Calculated properties

1. pristine (0001) facet of hexagonal-phase La2O3, Cl atom (bonded to 2 La of the surface) of reacted SiHCl3 (split into Cl2HSi (on La and O) and Cl (on La)), at a coverage of 0.83/nm²: PBEsol ΔSCF on r2SCAN+rVV10 geometries (remark: its lab check passed, but had no case like this; other products may be lower; a little less sure, as it converged slowly) Cl 2p3/2 core ionization energy (relative to the vacuum level of the surface with no adsorbate, calibrated using one experimental peak) 202.44 eV
2. (0001) surface of β-Si3N4 with 6.0 F/nm² and 6.0 NH/nm², Cl atom (bonded to Ta; Cl-Ta 2.30 Å; one of 4 alike) of intact adsorbed TaCl5, at a coverage of 0.67/nm²: r2SCAN ΔSCF on r2SCAN+rVV10 geometries (remark: its lab check passed, but had no case like this) Cl 2p3/2 core ionization energy (relative to the vacuum level of the surface with no adsorbate, calibrated using one experimental peak) 204.58 eV
3. amorphous InGaZnO4 with 6.9 OH groups/nm², Cl atom (in Cl2HOTi; bonded to Ti; one of 2 alike) of the adsorbed product of the step O-TiCl3* + H2O → O-TiCl2(OH)* + HCl (earlier: TiCl4 binds at O-H and loses Cl as HCl), at a coverage of 0.86/nm²: r2SCAN ΔSCF on r2SCAN+rVV10 geometries (remark: its lab check passed, but had no case like this; one small patch, and a learned potential made the glass; the surface is metastable, as it has a lower form; the product may have lower forms) Cl 2p3/2 core ionization energy (relative to the vacuum level of the surface with no adsorbate, calibrated using one experimental peak) 203.45 eV
4. bare TiN(100), Cl atom (bonded to Ti of the surface) of reacted SiH3Cl (split into SiH3 (on N and Ti) and Cl (on Ti)), coverage 0.86 per nm²: RPBE ΔSCF on r2SCAN+rVV10 geometries (remark: its lab check passed, but had no case like this; other products may be lower) BE(Cl 2p3/2) relative to the Fermi edge with single-line experimental calibration 198.71 eV
5. bare monoclinic HfO2(-111), Cl atom (in Cl3Ti; bonded to Ti, and to 2 Hf of the surface) of the adsorbed product of the step TiCl3* → TiCl2* + Cl* (earlier: TiCl4 dissociates at its bond to Cl), coverage 0.76 per nm²: r2SCAN ΔSCF on r2SCAN+rVV10 geometries (remark: its lab check passed, but had no case like this; the product may have lower forms) Cl 2p3/2 core ionization energy (relative to the vacuum level of the surface with no adsorbate, calibrated using one experimental peak) 203.78 eV
6. bare β-Ga2O3(010), Cl atom (bonded to 2 Ga of the surface) of reacted Cl2 (split into Cl (on O) and Cl (on Ga)), coverage 0.73 per nm²: HSE06 ΔSCF on r2SCAN+rVV10 geometries (remark: its lab check passed, but had no case like this; the surface is metastable, as it has a lower form; other products may be lower) Cl 2p3/2 core ionization energy (relative to the vacuum level of the surface with no adsorbate, calibrated using one experimental peak) 205.55 eV
7. bare (111) surface of cubic bixbyite In2O3, Cl atom (bonded to 2 In of the surface) of reacted TaCl5 (split into Cl4Ta (on In and O) and Cl (on In)), at a coverage of 0.56/nm²: PBEsol ΔSCF on r2SCAN+rVV10 geometries (remark: its lab check passed, but had no case like this; other products may be lower) Cl 2p3/2 core ionization energy (relative to the vacuum level of the surface with no adsorbate, calibrated using one experimental peak) 203.44 eV
8. α-cristobalite SiO2(101) with 4.9 Q³ silanols/nm², Cl atom (bonded to Ga; one of 5 alike) of intact adsorbed Ga2Cl6, at a coverage of 0.61/nm²: PBEsol ΔSCF on r2SCAN+rVV10 geometries (remark: its lab check passed, but had no case like this; partly dissociated, with a bond stretched by over 18%) Cl 2p3/2 core ionization energy (relative to the vacuum level of the surface with no adsorbate, calibrated using one experimental peak) 205.27 eV
9. pristine platinum (111) substrate, Cl atom (in Cl3Si; bonded to Si; one of 3 alike) of the adsorbed product of the step SiCl4 → SiCl3* + Cl*, at a coverage of 0.94/nm²: PBEsol ΔSCF on r2SCAN+rVV10 geometries (remark: its lab check passed, but had no case like this; the program warned about the relaxation's electronic state; the product may have lower forms) BE(Cl 2p3/2) relative to the Fermi edge with single-line experimental calibration 198.67 eV
10. pristine iridium (111) substrate, Cl atom (bonded to P; one of 3 alike) of intact adsorbed PCl3, at a coverage of 0.98/nm²: PBEsol ΔSCF on r2SCAN+rVV10 geometries (remark: its lab check passed, but had no case like this; at best metastable, as a reacted form is lower) BE(Cl 2p3/2) relative to the Fermi edge with single-line experimental calibration 199.14 eV
11. hydroxylated MgO(111), with 13.1 bridging OH per nm², Cl atom (in Cl3Ti; bonded to Ti; accepting an H bond from O; Cl-Ti 2.29 Å; one of 2 alike) of the adsorbed product of the step O-H* + TiCl4 → O-TiCl3* + HCl, coverage 1.09 per nm²: PBEsol ΔSCF on r2SCAN+rVV10 geometries (remark: its lab check passed, but had no case like this; the product may have lower forms) Cl 2p3/2 core ionization energy (relative to the vacuum level of the surface with no adsorbate, calibrated using one experimental peak) 201.11 eV
12. Si(100)-(2×1):F with F–Si–Si–F dimers, Cl atom (bonded to Ta; Cl-Ta 2.37 Å; one of 4 alike) of intact adsorbed TaCl5, at a coverage of 0.85/nm²: r2SCAN ΔSCF on r2SCAN+rVV10 geometries (remark: its lab check passed, but had no case like this) Cl 2p3/2 core ionization energy (relative to the vacuum level of the surface with no adsorbate, calibrated using one experimental peak) 204.73 eV